## •Si≡Si3 defect near the HfO2/Si(001) interface, 0.7 Å into the Si from interface 2, the lower (001) face of Si against HfO2, total charge 0, reaction: Si-H → bare Si + H in a nearby bond
HISS results
remark: one path at one site in one model; the atom ends bonded to another, not bare; the products have a lower arrangement; the same calculation in HSE06 missed its lab check
reverse barrier: 0.65 eV
reaction energy (final less initial state): 1.45 eV

## amorphous HfO2 with 6.7 OH groups/nm², Cl atom (in Cl4MoO; bonded to Mo; one of 3 alike) of reacted MoOCl4 (split into Cl3MoO (on O) and Cl (on Hf)), adsorbate coverage of 0.84 per nm²
HSE06 ΔSCF on r2SCAN+rVV10 geometries results
remark: its lab check passed, but had no case like this; one small patch, and a learned potential made the glass; other products may be lower; less sure, as electrons probably drifted into a level that the hole pulls down
core-level Cl 2p3/2 binding energy (from the vacuum level of the adsorbate-free surface, calibrated to one measured line): 203.09 eV

## isolated Ru adatom on Mo(110) whose top layer contains Ni at a fraction of 1/4
transition-state theory on PBEsol with r2SCAN+rVV10's prefactor results
remark: not checked against measurements; the added element's arrangement is assumed; the prefactor is assumed, and may be tenfold off
rate per path of exchange with a surface atom (25 °C): 0.00019 s⁻¹
rate per path of exchange with a surface atom (100 °C): 0.33 s⁻¹
rate per path of exchange with a surface atom (250 °C): 1600 s⁻¹
rate per path of exchange with a surface atom (400 °C): 170000 s⁻¹

## amorphous In-Ga-Zn-O (In:Ga:Zn = 1:4:1), Ga atom (bonded to 5 O at 1.88 to 2.03 Å), pristine structure from quench run 1
HSE06 on r2SCAN geometries results
remark: such values missed their lab check; a learned potential made the glass
quadrupole coupling C_Q of ⁷¹Ga: -13.8 MHz

## amorphous In-Ga-Zn oxide (In:Ga:Zn = 4:1:1), O atom (bonded to 3 In; 3.53 Å from the defect) at an O vacancy (charge +2; the missing O was bonded to 3 In and 1 Ga; nearest metals Ga at 2.1 Å, In at 2.5 Å, In at 2.5 Å, In at 2.6 Å and Zn at 2.8 Å)
r²SCAN results
remark: not checked against measurements; a learned potential made the glass; without the cell's charged background, about 0.2 eV higher per unit of positive charge; with the core hole its sign may differ
initial-state O 1s binding-energy shift (relative to its element's mean in the defect-free film): 0.26 eV
initial-state O 1s binding-energy shift (relative to the same atom without the defect): 0.38 eV

## InMe3 adsorbed on bare C54-TiSi2(001), associative (non-dissociative) adsorption at 0.64 nm⁻²
rev-vdW-DF2 results
remark: not checked against measurements; the thin slab distorts; the surface is metastable, as it has a lower form; at best metastable, as a reacted form is lower in r2SCAN+rVV10
adsorption energy (negative if bound): -1.59 eV

## amorphous In-Ga oxide (In:Ga = 1:1), O atom (bonded to 2 In and 1 Ga; to 3 In and 1 Ga without the defect; 2.14 Å from the defect) at interstitial H (charge +1; as a hydroxyl; nearest metals In at 2.6 Å, In at 2.7 Å, In at 2.7 Å, In at 3.0 Å and Ga at 3.0 Å)
r²SCAN results
remark: such values missed their lab check; a learned potential made the glass; includes a lasting rearrangement of the glass
quadrupole coupling C_Q of ¹⁷O: -1.70 MHz
field-gradient asymmetry η: 0.64

## one Sc atom on freestanding graphene with a single C vacancy surrounded by 3 substitutional N atoms in place of its rim atoms
rev-vdW-DF2 on r2SCAN+rVV10 geometries results
remark: the same calculation in r2SCAN+rVV10 missed its lab check; an electronic state is unsure
binding energy (at its deepest site, against the free atom, positive if bound): 6.24 eV
energy relative to an adatom on the pristine sheet (at its deepest site): -4.69 eV

## gas-phase reaction GeMe4 + H2O → GeMe3(OH) + CH4
PBE0-D3(BJ) results
remark: not checked against measurements; the barrier from the reactants' complex may be much higher
activation enthalpy at 298 K (one step, from separated reactants): 196.8 kJ/mol
activation entropy at 298 K and 1 bar (one step, from separated reactants): -132 J/(mol K)

## F⁻-induced Ge–Si bond scission in the SiGe model cluster Ge(SiH3)(OH)2-SiH3 in water, no further explicit waters, etchant at 1 mol/L, associative path
r2SCAN-D4/SMD//B3LYP-D4 results
remark: this method missed its lab check; with so few waters the separated reactants lie too high, so the etchant seems too reactive
Gibbs energy of the reactant complex relative to the separated reactants (25 °C): -34.1 kJ/mol
Gibbs energy of the first transition state relative to the separated reactants (Ge-F forms, 25 °C): -21.6 kJ/mol
Gibbs energy of the first intermediate relative to the separated reactants (adduct, 25 °C): -39.6 kJ/mol
Gibbs energy of the second transition state relative to the separated reactants (Ge-Si breaks, 25 °C): 34.8 kJ/mol
Gibbs energy of the second intermediate relative to the separated reactants (with the bond broken and a new group on the center, 25 °C): 28.4 kJ/mol
Gibbs energy of the third transition state relative to the separated reactants (H transfer, 25 °C): 29.3 kJ/mol

## Si (space group Fd-3m), B_Si at the (111) intrinsic stacking fault, charge state 0, with its electron or hole retained, as under heavy doping
HSE06 on r2SCAN geometries (VASP) results
remark: not checked against measurements; the cell has little or no gap; may be wrong, to judge by measurements
segregation energy (on the site nearest the fault plane, negative if bound): -0.023 eV
segregation energy (on the lowest site near the fault, negative if bound): -0.042 eV

## antipolar orthorhombic (Pbca) ZrO2 with Ce on 6.25% of the cation sites, clamped to the polar phase's (001) plane at -2% biaxial strain, in its own lowest orientation, one quasi-random Zr30Ce2O64 cell
HSE06 on r2SCAN+rVV10 geometries results
remark: not checked against measurements
energy relative to the polar Pca21 film: -28.5 meV per formula unit

## Al (space group Fm-3m), ruthenium on an aluminum site at a coherent twin boundary (CTB) on (111)
r2SCAN (VASP) results
Bader charge of Ru (on the site nearest the fault plane): -3.4 e
shortest Ru-Al distance (on the site nearest the fault plane): 2.742 Å
displacement of Ru off its site (on the site nearest the fault plane): 0.00 Å
Bader charge of Ru (far from the fault): -3.4 e
shortest Ru-Al distance (far from the fault): 2.740 Å
displacement of Ru off its site (far from the fault): 0.00 Å

## bare a-InGaZnO4, C atom (in C6H16NSi; bonded to 3 H and C; one of 4 alike) of reacted SiH3(NiPr2) (split into C6H16NSi (on Ga and O) and H (on Zn)), adsorbate coverage of 0.86 per nm²
r2SCAN+rVV10 results
remark: one small patch, and a learned potential made the glass; other products may be lower
bond length C-H: 1.09 Å
bond length C-C: 1.52 Å
height above the adsorbate-free surface's top heavy atom: 1.5 Å

## wz-AlN:Sc (25 at.% of cations) with Sc in unbroken [0001] columns, Al36Sc12N48 cell relaxed to zero stress, spatially uniform P reversal passing through the layered hexagonal configuration
r2SCAN+rVV10 results
volume per cation site (at the transition state): 21.23 Å³
c/a ratio (at the transition state): 1.266
calculated band gap (at the transition state): 1.81 eV

## cubic AlAs, substitutional Co on the Al site, ground-state configuration in each charge state
HSE results
remark: not checked against measurements
lowest principal value of the elastic dipole (positive if it expands the crystal) (charge 0): -4.9 eV
middle principal value of the elastic dipole (positive if it expands the crystal) (charge 0): 1.4 eV
highest principal value of the elastic dipole (positive if it expands the crystal) (charge 0): 1.4 eV